{"compound": "ordered Ga0.5Al0.5N", "space_group": "Cm, monoclinic", "system": "neutral Al vacancy (site 1 of 2), biaxial ε∥ = -3.6% in (100) ({0001} in hexagonal indices), 32 atoms/cell, μi from the pure elements", "method": "PBE", "E_form [eV]": 8.82}
{"compound": "TeZn", "space_group": "P63mc, hexagonal", "system": "neutral Zn-on-Te antisite (site 1 of 2), Te-rich limit, 32-atom supercell", "method": "PBEsol", "E_form [eV]": 4.05}
{"compound": "ordered Mg0.5Cd0.25Zn0.25Te", "space_group": "Cm, monoclinic", "system": "neutral Te vacancy (next to 1 Cd, 2 Mg and 1 Zn), pure-element reservoirs, 32-atom supercell", "method": "r2SCAN", "E_form [eV]": 3.37}
{"compound": "CNNbTi", "space_group": "P4/mmm, tetragonal", "system": "neutral N vacancy, pure-element reservoirs, 32-atom supercell", "method": "rev-vdW-DF2", "remark": "doubtful: it includes the strain energy of another functional's geometry", "E_form [eV]": 2.69}
{"compound": "CrN2Na", "space_group": "I-42d, tetragonal", "system": "neutral Na vacancy, pure-element reservoirs, 32-atom supercell", "method": "r2SCAN", "remark": "doubtful: it includes the strain energy of another functional's geometry", "E_form [eV]": 2.11}
{"compound": "Li2N2Sn", "space_group": "P-3m1, trigonal", "system": "neutral Sn vacancy, pure-element reservoirs, 45-atom supercell", "method": "AM05", "E_form [eV]": 7.06}
{"compound": "Cu", "space_group": "Fm-3m, cubic", "system": "neutral H at an interstitial site, pure-element reservoirs, 27-atom supercell", "method": "PBEsol", "E_form [eV]": 0.32}
{"compound": "InN3ScY", "space_group": "Imm2, orthorhombic", "system": "neutral H at an interstitial site, pure-element reservoirs, 30-atom supercell", "method": "SCAN", "remark": "doubtful: it includes the strain energy of another functional's geometry", "E_form [eV]": 1.63}
{"compound": "In3As2Sb", "space_group": "P3m1", "system": "neutral Sb-on-In antisite (next to 4 As), 24-atom cell, from the pure elements", "method": "PBE+D3", "remark": "doubtful: it includes the strain energy of another functional's geometry", "E_form [eV]": 1.37}
{"compound": "ordered W0.5Mo0.5Se0.5Te1.5", "space_group": "P3m1, trigonal", "system": "neutral Cu at an interstitial site, pure-element reservoirs, 24-atom supercell", "method": "rVV10", "remark": "doubtful: it includes the strain energy of another functional's geometry", "E_form [eV]": 1.75}
{"compound": "GaIn2Te3", "space_group": "P-3m1, trigonal", "system": "neutral In vacancy, pure-element reservoirs, 24-atom supercell", "method": "PBE", "remark": "doubtful: it includes the strain energy of another functional's geometry", "E_form [eV]": 0.33}
{"compound": "LiPt6Pd", "space_group": "P4/mmm", "system": "neutral Li vacancy, 32-atom cell, from the pure elements", "method": "PBE", "E_form [eV]": 2.31}